| Compound | Space group | Case | Method | Remark | Surface energy [J/m2] | measured |
|---|---|---|---|---|---|---|
| Mg₇Zn₂Al₂(0 1 0) surface | C2/m, no. 12 | slab thickness = 8.2 Å | GGA-PBEsol | - | 0.86 | - |
| Ag₅Cu₄(0 1 0) surface | Fmm2, no. 42 | slab thickness = 11.8 Å | LDA | doubtful: it includes the strain energy of another functional's geometry | 1.57 | - |
| SrSb₂(1 1 0) surface | P2₁/m, no. 11 | slab thickness = 12.7 Å | GGA-PBEsol | - | 0.59 | - |
| BaZnO₂(0 1 0) surface | Pna2₁, no. 33 | slab thickness = 11.0 Å | HSE12 | doubtful: it includes the strain energy of another functional's geometry | 0.49 | - |
| KNa₂P(0 1 0) surface | Pmmn, no. 59 | slab thickness = 9.6 Å | PBEsol+D3(BJ)-ATM | - | 0.56 | - |
| BaPt₄In₆(0 0 1) surface | I4̄2m, no. 121 | slab thickness = 10.0 Å | GGA-PBEsol | - | 1.13 | - |
| Co₂Pd₂Ni(112̄0) surface | R3m, no. 160 | slab thickness = 3.9 Å | EAM (force field) | - | 1.95 | - |
| La₃Bi₂Te(1 0 0) surface | Immm, no. 71 | slab thickness = 9.2 Å | PET-OMAD-S (machine-learned potential) | - | 0.67 | - |
| CaCuP₂(0 0 1) surface | Cmcm, no. 63 | slab thickness = 12.8 Å | HSE | doubtful: it includes the strain energy of another functional's geometry | 0.34 | - |
| Co(1 1 0) surface | Fm3̄m, no. 225 | slab thickness = 3.7 Å | MACE-MPA-0 (machine-learned potential) | - | 2.64 | Co (Fm-3m): mean surface energy = 1.95 J/m² (solid at melting point) |
| CdSnO₃(112̄0) surface | R3c, no. 161 | slab thickness = 8.3 Å | r²SCAN | - | 1.34 | - |
| CoNiCuAl₃(1 1 0) surface | P4mm, no. 99 | slab thickness = 6.1 Å | LDA | doubtful: it includes the strain energy of another functional's geometry | 1.95 | - |
| Ta₂Co(1 0 0) surface | I4/mcm, no. 140 | slab thickness = 12.1 Å | MACE-MPA-0 (machine-learned potential) | - | 2.77 | - |
| Cd5STe4 | I-4m2 | (100) surface, 6.8 Å film | GGA-PBEsol | - | 0.31 | - |
| AgCu9 | Cmmm | (100) surface, 5.5 Å film | r2SCAN+SOC | doubtful: it includes the strain energy of another functional's geometry | 1.60 | - |
| SrSc₄Zn₅(1 1 0) surface | P4/mmm, no. 123 | slab thickness = 9.6 Å | HSE | doubtful: it includes the strain energy of another functional's geometry | 1.11 | - |